Calculated properties

Crystal, System, Method, Remark, Result
shorted thin-film capacitor of wurtzite-structured Al0.67Sc0.33N(0001) with Ti-terminated TiN(111) as top and bottom electrodes, "8 cation planes thick, ordered alloy with zigzag chains of the rarer cation, rock-salt TiN strained to fit the film, abrupt single-domain model, with Ta in place of the metal of the electrode's first plane at its top interface, polarized toward the top interface, at the interface that the polarization points toward", r2SCAN+rVV10, not checked against measurements; the electrode is strained by up to 5.6%, interfacial separation (outermost film cations to first electrode plane) 2.68 Å; first-layer buckling of the electrode 0.23 Å; total Bader charge in the interface-side half of the electrode slab -3.01 e/nm²; average atoms-in-molecules (AIM) charge q(N) of the film's outermost nitrogen -2.22 e; max. height of film N above the film's terminating cation layer -0.52 Å
"w-Al0.67Sc0.33N(0001) capacitor (Nb(111) electrodes, shorted, V = 0)", "8 cation planes thick, ordered alloy with zigzag chains of the rarer cation, bcc Nb strained to fit the film, abrupt single-domain model, at the interface that the polarization points away from", r2SCAN+rVV10, not checked against measurements; the electrode is strained by up to 5.3%, interfacial separation (outermost film cations to first electrode plane) 2.32 Å; first-layer buckling of the electrode 0.10 Å; total Bader charge in the interface-side half of the electrode slab 4.01 e/nm²; average atoms-in-molecules (AIM) charge q(N) of the film's outermost nitrogen -2.10 e; max. height of film N above the film's terminating cation layer 0.74 Å
PbZr0.5Ti0.5O3(001) thin-film capacitor (polar tetragonal P4mm phase) with Ir-terminated IrAl(001) electrodes at zero bias (short circuit), "17 cation planes thick, ending in PbO, ordered alloy, CsCl-type IrAl strained to fit the film, abrupt single-domain model, at the interface that the polarization points toward", r2SCAN+rVV10, not checked against measurements; the electrode is strained by up to 5.7%, interfacial separation (outermost film cations to first electrode plane) 2.62 Å; first-layer buckling of the electrode 0.02 Å; total Bader charge in the interface-side half of the electrode slab -1.65 e/nm²; average atoms-in-molecules (AIM) charge q(O) of the film's outermost oxygen -1.20 e; max. height of film O above the film's terminating cation layer -0.21 Å
short-circuited Rh(111)/Hf0.5Zr0.5O2(111)/Rh(111) capacitor with the film in the ferroelectric Pca2_1 phase, "6 cation planes thick, ordered alloy, fcc Rh strained to fit the film, abrupt single-domain model, polarization counted from cubic fluorite, with 1/2 O added for each outermost cation at its top interface, polarized away from the top interface, at the interface that the polarization points toward", r2SCAN+rVV10, not checked against measurements, interfacial separation (outermost film cations to first electrode plane) 2.77 Å; first-layer buckling of the electrode 0.18 Å; total Bader charge in the interface-side half of the electrode slab -0.93 e/nm²; average atoms-in-molecules (AIM) charge q(O) of the film's outermost oxygen -1.25 e; max. height of film O above the film's terminating cation layer 0.80 Å